Simulation summary

We ran RPBE//r2SCAN+rVV10 on the reaction Y* + 3 F* + SiCl4(g) → Y vacancy + YF2Cl(g) + SiFCl3(g) at a top Y atom (originally bonded to 3 O and 3 F) on fluorinated bixbyite Y₂O₃(111) with 3.1 F/nm² (1.94 nm² cell) (remark: r2SCAN+rVV10 missed its lab check on which materials etch) and found that its overall reaction energy per atom removed is 5.68 eV. When the step edge parallel to [001] between (110) terraces of elemental tantalum (Ta) in Im3̄m, No. 229 (unreconstructed, one layer high, from the vicinal (310) surface with terraces 4.6 Å wide, for the Ta atom with 13 neighbours within 3.41 Å) is calculated with PBEsol, the displacement u⊥ from the bulk lattice site (normal to the vicinal plane, positive outwards) is 0.00 Å, the average relative bond-length change Δd/d_bulk is -0.8 % and the centre of the occupied d band (εd − EF) is -1.85 eV. When an O vacancy near the interfaces of HfO₂ over SiO₂ on Si(001) (0.3 Å into the Si from interface 1, the upper (001) face of Si against SiO2, total charge 0, reaction: among the atoms of Si-Si + HCl, a step that breaks Si-Si, Hf-Cl and O-H and forms Si-H, Si-Cl and Si-H) is calculated with r2SCAN+rVV10 (remark: one path at one site in one model; an end point may not be fully relaxed; not checked against measurements), the initial-state energy relative to the isolated neutral site and gas-phase HCl is -1.33 eV. When the contact between the (111) face of face-centered cubic copper and the (110) face of WSi₂ in space group C11b (listed from the bottom up, matched at 3:1 surface cells, strained by up to 1.9%, close-packed rows parallel) is calculated with PBEsol + Landauer transport (remark: the same calculation in r2SCAN missed its lab check on sharp joins of pure metals; an idealized interface; sensitive to the cell, as the crystal has few channels), the specific resistance is 10.9 fΩ m², the average probability that an electron coming from the lower Cu is reflected is 93.9 %, the R̄ (incident from the upper WSi₂) is 53.0 % and the Landauer conductance per unit cross-sectional area is 0.06750 ×10¹⁵ S/m². We ran r2SCAN on an O atom (bonded to 4 Zn; 2.81 Å from the defect) at an O vacancy (charge 0; the missing O was bonded to 2 Ga and 1 Zn; nearest metals Ga at 1.4 Å, Ga at 1.6 Å, Zn at 1.7 Å, Zn at 3.3 Å and Zn at 3.4 Å) in amorphous Ga-Zn-O with Ga:Zn = 1:5 (remark: not checked against measurements; a learned potential made the glass; with the core hole its sign may differ) and found that its O 1s BE shift (initial state only) vs. mean O BE of the defect-free film is -0.12 eV and its change in the atom's initial-state O 1s binding energy on introducing the defect is 0.12 eV. When an O atom (bonded to 1 In, 1 Ga and 1 Zn; 3.05 Å from the defect) at an O vacancy holding one H (charge +1; as H on metal; the missing O was bonded to 1 In and 2 Zn; nearest metals Zn at 1.9 Å, In at 2.1 Å, Zn at 2.4 Å, Zn at 3.0 Å and Zn at 3.0 Å) in In-Ga-Zn oxide (amorphous, 1:3:6 metal atomic ratio) is calculated with HSE06 on r2SCAN geometries (remark: such values missed their lab check; a learned potential made the glass), the ¹⁷O C_Q is 5.46 MHz. When an interstitial boron atom (Bᵢ) in hafnium zirconate (HfZrO₄) in P2₁, No. 4 (an ordered alloy) is calculated with DD-RSH-CAM (remark: a lower state may be missing; a further charge may be stable; this method missed its lab check), the most positive stable charge is 3 e and the minimum stable charge q_min is -1 e. We ran r2SCAN on Pt in Fm-3m (in shear on (111) along [-1-12], other stresses relaxed) (remark: not checked against measurements; a lower, probably false magnetic state was set aside; approximate; only a few wavevectors were tested) and found that its σ_true at first loss of stability (elastic instability) is 2.53 GPa and its shear strain (engineering) at the first loss of stability is 5.6 %. We ran transition-state theory on optB88-vdW//r2SCAN+rVV10 on the reaction B2H6 → B2H6* (in which its B-H bond parts) on a-Si₃N₄ surface bearing 4.3 NH₂ groups and 4.3 NH groups per nm² (1.16 nm² cell, gas at 10 Pa) (remark: r2SCAN+rVV10 missed its lab check on sticking probabilities; its edge-sharing tetrahedra may be unusually reactive; one patch of a glass that a learned potential made; other bonds change too; the product can fall back, so it assumes a further step that takes 1 s; the slab has a lower form) and found that its log10(net TOF / s⁻¹) at 150 °C, without competing reactions is -0.9, its log10(net TOF / s⁻¹) at 250 °C, without competing reactions is -3.0, its log10(net TOF / s⁻¹) at 350 °C, without competing reactions is -4.4 and its log10(net TOF / s⁻¹) at 450 °C, without competing reactions is -5.4. When gaseous IrO2Cl (name: chlorodioxoiridium) is calculated with PBE0-D3(BJ)//ωB97X-D3(BJ), the singlet–triplet electronic energy gap (ET − ES) is 0.45 eV. We ran RPBE on rescaled r2SCAN geometries on interstitial H paired with Al substituting for Ru in elemental ruthenium (Ru) in P6₃/mmc, No. 194 (96-site supercell, 2.02 Å apart, sharing 4 host neighbours, H beside 5 Ru) (remark: not checked against measurements) and found that its binding energy (positive for attraction) is -0.057 eV. When the reaction SiN(CH3)2* + H* → HN(CH3)2* + Si* on Si-terminated hexagonal MoSi2(10-11) is calculated with r2SCAN+rVV10//rev-vdW-DF2 (remark: not checked against measurements), the reaction energy for separately adsorbed reactants and products is 0.31 eV. When monolayer MoS2, after replacing 11.5 S per nm² by O (1.40 nm² cell) is calculated with r2SCAN+rVV10, the mean QTAIM (Bader) atomic charge of added O bonded to 3 Mo is -1.05 e and the average O–Mo bond length of added O bonded to 3 Mo is 2.132 Å. We ran optB86b-vdW on bilayer BN (0° twist, sliding from Ab Bc to Ab Ca) (sites lettered from the bottom, anions in capitals) (remark: the same calculation in r2SCAN+rVV10 missed its lab check; sensitive to the choice of valence shells) and found that its shear domain wall thickness in the FK model is 6.76 nm. When a ruthenium-for-aluminum substitution (Ru_Al) in wurtzite aluminium nitride (in its lowest form at each charge) is calculated with r2SCAN (remark: not checked against measurements), the trace of the relaxation volume tensor for q = +1, EF at the VBM is 3.8 Å3, the Ω_rel for q = +1 with EF at the conduction-band minimum is 10.6 Å3, the change in formation energy per unit tensile biaxial strain in the (001) plane for charge state +1 with the Fermi level at the valence band maximum is -20 meV/% and the strain sensitivity of the charged-state formation energy at the VBM, q = +1, uniaxial tensile stress along [100], signed per unit tensile strain is -7 meV/%. We ran r2SCAN on an O atom (bonded to 2 In and 2 Zn; 3.89 Å from the defect) at interstitial H (charge -1; as H on metal; nearest metals Ga at 1.8 Å, In at 1.8 Å, Zn at 2.9 Å, In at 3.0 Å and In at 3.3 Å) in In-Ga-Zn oxide (amorphous, 3:1:2 metal atomic ratio) (remark: such values missed their lab check; a learned potential made the glass; usually not the lowest form at this charge) and found that its ¹⁷O C_Q is 2.15 MHz and its electric-field-gradient (EFG) asymmetry η is 0.39. When the gas-phase reaction Mo2O2F8 → 2 MoOF4 is calculated with ωB97M-V//PBE0-D3(BJ) (remark: not checked against measurements), the heat of dissociation at 298 K is 57.0 kJ/mol. We ran r2SCAN+rVV10 on the reaction Si-N + H2O → Si-OH + H-N of one molecule with one Si-N bond in non-crystalline SiBCN with 8 atom % H (represented by Si₂₈B₂₄N₅₄C₈H₁₀) (at one 1.84 Å bond picked for a low transition state, with the attacked Si bonded to 4 N, and the leaving N to 3 Si at angles of 108° and 129° to the bond) (remark: barely checked against measurements; the glass is a bond-switching model; this glass's gap and easiest reactions may be those of defects; probably about 0.2 eV too low, to judge by coupled cluster on molecules) and found that its saddle-point energy (isolated molecule + pristine glass taken as zero) is -0.34 eV and its barrier to reaction from the molecule's energetically most favourable state beside the bond is 0.59 eV. When gaseous HfCl(OH)2 (name: chlorodihydroxohafnium) is calculated with ωB97M-V//ωB97X-D3(BJ) (remark: not checked against measurements), the vertical ionization energy is 7.10 eV, the ionization energy (adiabatic) is 6.86 eV, the EA_v is 0.58 eV, the EA (adiabatic) is 0.74 eV and the vertical photodetachment energy of the anion is 1.27 eV. We ran B2GP-PLYP-D3(BJ)//ωB97X-D3(BJ) on Cl⁻ formation via the gas-phase ion-pair process PbCl + e → Cl⁻ + Pb⁺ + e (remark: not checked against measurements) and found that its thermochemical threshold at 0 K is 6.72 eV. When the complex formation step ZnF₂(H₂O)₄ + F⁻ ⇄ ZnF₃(H₂O)₂⁻ + 2 H₂O in aqueous medium is calculated with r2SCAN-D4/SMD//B3LYP-D4 with no outer waters (remark: the same calculation in ωB97M-V/SMD missed its lab check; the method's mean absolute error on like measurements is 8.8 log units), the log10 of the complex formation constant at 25 °C is 12.0. When H₃O⁺-assisted hydrolysis of Si(OH)₃–OSiF₃ (a cluster mimicking SiO₂) at the Si–O bond in water (3 further explicit waters, etchant at 1 mol/L, associative path) is calculated with ωB97M-V/SMD//B3LYP-D4 (remark: this method missed its lab check; probably too high, as the hydronium must stay beside the bond), the Gibbs free energy of association of the separated reactants into the reactant complex at 25 °C is 30.6 kJ/mol, the ΔG_TS1 relative to the sum of the isolated reactants (Si–O bond making, T = 25 °C) is 63.6 kJ/mol, the ΔG(separated reactants → intermediate adduct) at 25 °C is 62.4 kJ/mol, the free energy of the second transition state (Si–O bond breaking and hydrogen transfer) with respect to the isolated reactants at 25 °C is 80.1 kJ/mol and the Gibbs free energy of the product complex relative to the separated reactants at 25 °C is 47.9 kJ/mol. When lone potassium adatom on suspended monolayer 1H-MoS₂ with a molybdenum monovacancy (where it lands, in a periodic sheet of 80 atoms) is calculated with HSE06+rVV10 on r2SCAN+rVV10 geometries, the E_HOMO − E_vac (atom side) is -5.00 eV and the lowest unoccupied level relative to vacuum on the atom side is -4.31 eV. When an O atom (of a hydroxyl; neighbours Ga at 1.92 Å (which has 4 O), Zn at 2.08 Å (4 O), Zn at 2.22 Å (5 O); H at 0.970 Å; 0.97 Å from the defect) at interstitial H (charge +1; as a hydroxyl; nearest metals Ga at 2.4 Å, Zn at 2.5 Å, Zn at 2.6 Å, Ga at 2.8 Å and Zn at 3.1 Å) in amorphous Ga-Zn oxide (Ga:Zn = 1:2) is calculated with HSE06 on r2SCAN geometries (remark: such values missed their lab check; a learned potential made the glass), the ¹⁷O C_Q is -6.09 MHz and the electric-field-gradient (EFG) asymmetry η is 0.44. When the etch step (*O)2ZrF2 + H2O(g) → (*O)ZrF2(OH)···*OH (H2O adding across the Zr-O back bond; once the site has reacted with 1 HF; Zr in place of the reacting Si atom; the site also has a dative bond to *OH) on hydroxylated (101) face of α-cristobalite (SiO₂) bearing 4.9 Q³ silanols per nm² (1.63 nm² cell) is calculated with r2SCAN+rVV10, the change in outward dipole moment per cell from the initial surface to the adsorbed products is -0.03 e Å. When a Ga atom (bonded to 4 O; 3.05 Å from the defect) at an O vacancy (charge +2; the missing O was bonded to 2 Ga and 1 Zn; nearest metals Zn at 2.8 Å, Ga at 3.0 Å, Ga at 3.1 Å, Ga at 3.1 Å and Zn at 3.1 Å) in low-density amorphous structure of InGaZnO₄ at 5.24 grams per cubic centimetre is calculated with LAK on r2SCAN geometries (remark: such values missed their lab check; a learned potential made the glass; includes a lasting rearrangement of the glass), the quadrupole interaction constant C_Q of the ⁷¹Ga nucleus is -21.1 MHz. We ran HSE06-D3(BJ)//r2SCAN+rVV10 on the etch step (*Si)(*SiH)SiF2 + H2O(g) → (*SiH)SiF2(OH) + *SiH (H2O breaking the Si-Si back bond; once the site has reacted with 1 HF) on Si(110) surface with each topmost Si atom bonded to one H atom (1.25 nm² cell) (remark: r2SCAN+rVV10 missed its lab check on barriers; a higher saddle may lie on the way) and found that its activation barrier relative to the adsorbed reactants is 0.85 eV, its transition-state energy relative to the separated reactants is 0.64 eV and its reverse activation barrier is 2.04 eV. We ran HSE06 on an N atom (bonded to 2 Si at 1.72 to 1.73 Å and 1 Ga at 1.95 Å; 1.3 Å into the amorphous Si3N4 from the interface at the Ga face (0001) of GaN) in a stack of Si₃N₄ on polar-face GaN (remark: one small model of the interface) and found that its IAO partial charge on N in the ground state is -1.04 e. When a vacancy on the gallium sublattice (V_Ga) in CuAu-I ordered InGaAs₂ (an ordered alloy, in its lowest form at each charge) is calculated with HSE06 (remark: not checked against measurements), the ε(3-/2-) − Ev is 0.53 eV, the pressure coefficient of the energy separation from the VBM up to the (-2/-3) level is -8 meV/GPa and the pressure coefficient of the depth of the (-2/-3) charge transition level below the conduction band edge is 112 meV/GPa. We ran HSE06 on vanadium on W's site beside C on S's site in free-standing monolayer 2H-WS2 (remark: not checked against measurements) and found that its binding energy for neutral pair from neutral constituents (positive means attraction) is 0.28 eV. When the band of the bend of OH bonded to two Al (3 modes per cell) at the reacting site after the step O-H* + SiCl4 → O-SiCl3* + HCl on hydroxylated α-Al2O3(0001), with 15.3 bridging OH per nm² (1.4 nm² cell) is calculated with r2SCAN+rVV10 (remark: such values missed their lab check in r2SCAN+rVV10; the product may have lower forms; less sure, as it couples to atoms that were held), the ω_harm (lowest mode of the band) is 853 cm-1, the ν̃_harm of the band's highest-wavenumber component is 874 cm-1, the band position in the harmonic approximation with the electric vector perpendicular to the surface is 867 cm-1 and the band position (harmonic, electric vector parallel to the surface) is 859 cm-1. We ran HSE06 on antisite silicon on the hafnium sublattice (Si_Hf) in zircon-type hafnium(IV) silicate (charge -1, spin 1/2, about C1 symmetry, nucleus: O with 1 Si at 1.60 Å and 1 Hf at 2.15 Å, 2.41 Å from the atom with the most spin) and found that its smallest-magnitude principal value of the ¹⁷O hyperfine tensor is -84.6 MHz, its ¹⁷O principal hyperfine coupling constant (middle by magnitude) is -84.8 MHz, its principal component of A(¹⁷O) with the largest absolute value is -108 MHz and its core-polarisation term of the isotropic ¹⁷O HFCC is 5.00 MHz.